(CH3)2NNH2 adsorbate on Ru(0001) predosed with 1.3 cod per square nanometre, 1.59 nm² cell, cod: 1,5-cyclooctadiene / RPBE//rev-vdW-DF2 (remark: the same calculation in rev-vdW-DF2 missed its lab check on clean surfaces; the clean surface's cell may differ in width) / change in adsorption energy from the clean surface (positive if weaker) 0.44 eV